Computed values

## PtOF$_{3}$ in C2/m, same cell size and shape as NiOF$_{3}$
LDA results
density of states within about 0.2 eV of the Fermi level: 1.064 states/eV per atom

## Cd$_{4}$Se$_{3}$Te in P4/mmm
LDA results
density of states within about 0.2 eV of the Fermi level: 0.314 states/eV per atom

## PdMoTiTa in P4mm, [100]–[001] shear strain: +3%
HSE06 results
density of states within about 0.2 eV of the Fermi level: 0.479 states/eV per atom
mean Fermi velocity: 4.971 10⁵ m/s

## PtZrGe$_{4}$ in P2/m
LDA results
density of states within about 0.2 eV of the Fermi level: 0.531 states/eV per atom

## Nb$_{2}$MgC in R3m
HISS results
density of states within about 0.2 eV of the Fermi level: 0.277 states/eV per atom
mean Fermi velocity: 3.497 10⁵ m/s

## PdPtFe$_{5}$Mn in Amm2
PBEsol results
density of states within about 0.2 eV of the Fermi level: 0.839 states/eV per atom
spin polarisation near the Fermi level: -38.05 %
largest spin moment on one atom: 3.232 μB

## PbPd$_{2}$Sc$_{2}$ in P4/mbm, (110)-plane biaxial strain: +3%, cell clamped out of plane
r2SCAN results
density of states within about 0.2 eV of the Fermi level: 0.527 states/eV per atom
energy relative to the unstrained cell: 22.80 meV/atom
mean in-plane stress, positive in tension: 5.748 GPa

## InZr$_{4}$Hf in Cmmm
HSE12s+SOC results
density of states within about 0.2 eV of the Fermi level: 0.981 states/eV per atom

## Zr$_{2}$Te in Cmcm, (010) in-plane biaxial strain of +1.5%
HSE06 results
density of states within about 0.2 eV of the Fermi level: 0.414 states/eV per atom
energy relative to the unstrained cell: 5.822 meV/atom
mean in-plane stress, positive in tension: 2.754 GPa

## MoNb$_{2}$S$_{6}$, two-dimensional structure
GFN1-xTB (tight binding) results
density of states within about 0.2 eV of the Fermi level: 1.315 states/eV per atom

## CrNb$_{5}$ in Cmmm, (001) in-plane biaxial strain of +2%
r2SCAN results
density of states within about 0.2 eV of the Fermi level: 1.225 states/eV per atom
energy relative to the unstrained cell: 9.659 meV/atom
mean in-plane stress, positive in tension: 4.713 GPa

## AlHgY$_{2}$ in P4/mmm
HSE06 results
density of states within about 0.2 eV of the Fermi level: 0.331 states/eV per atom
mean Fermi velocity: 6.141 10⁵ m/s

## HfZrRu2N4 in P3m1
r²SCAN+D3(BJ) results
density of states within about 0.2 eV of the Fermi level: 0.352 states/eV per atom

## Ge$_{3}$SSe$_{3}$Te$_{2}$ in P3m1
rev-vdW-DF2 results
density of states within about 0.2 eV of the Fermi level: 0.521 states/eV per atom

## AuAg$_{3}$La$_{2}$ in Pmm2
BEEF-vdW results
density of states within about 0.2 eV of the Fermi level: 0.940 states/eV per atom

## CdSe in P6$_{3}$/mmc, initialized in the NiAs-type phase
rev-vdW-DF2 results
density of states within about 0.2 eV of the Fermi level: 0.068 states/eV per atom
shear modulus (Hill average): 12.06 GPa
Young's modulus (Hill average): 34.07 GPa
elastic constant C11: 85.10 GPa
elastic constant C12: 55.76 GPa
elastic constant C13: 48.25 GPa
measured: CdSe (P63mc): shear modulus 15.3 GPa, Young's modulus 42 GPa

## Lu3Rh2Pt in P4/mmm
WC results
remark: doubtful
density of states within about 0.2 eV of the Fermi level: 0.424 states/eV per atom

## Ni$_{5}$Fe$_{2}$Cr in I4/mmm
rev-vdW-DF2 results
remark: doubtful
density of states within about 0.2 eV of the Fermi level: 0.955 states/eV per atom
spin polarisation near the Fermi level: -58.74 %
largest spin moment on one atom: 2.502 μB

## La2FeIr4Ge3 in P-4m2
PBEsol+SOC results
remark: not the ground state
density of states within about 0.2 eV of the Fermi level: 0.604 states/eV per atom
largest spin moment on one atom: 2.489 μB
largest orbital moment on one atom, in size: 0.089 μB

## Y$_{4}$SeO$_{2}$ in R$\bar{3}$m
PBEsol results
density of states within about 0.2 eV of the Fermi level: 0.545 states/eV per atom

## Hf$_{2}$CAs in P6$_{3}$/mmc
HSE06 results
density of states within about 0.2 eV of the Fermi level: 0.369 states/eV per atom
shear modulus (Hill average): 121.2 GPa
Young's modulus (Hill average): 297.7 GPa
elastic constant C11: 300.2 GPa
elastic constant C12: 95.73 GPa
elastic constant C13: 128.6 GPa

## RhRuP in F$\bar{4}$3m
r2SCAN results
density of states within about 0.2 eV of the Fermi level: 0.932 states/eV per atom
mean Fermi velocity: 4.808 10⁵ m/s
shear modulus (Hill average): 71.34 GPa
Young's modulus (Hill average): 195.7 GPa
elastic constant C11: 493.1 GPa
elastic constant C12: 133.2 GPa

## Ir$_{2}$Nb$_{3}$Zr$_{3}$ in Pmm2, [100]–[001] shear strain: +3.38%
LDA results
density of states within about 0.2 eV of the Fermi level: 0.847 states/eV per atom

## PtPdCu3 in Imm2, on the lattice of PtPdNi3
PBEsol results
density of states within about 0.2 eV of the Fermi level: 0.546 states/eV per atom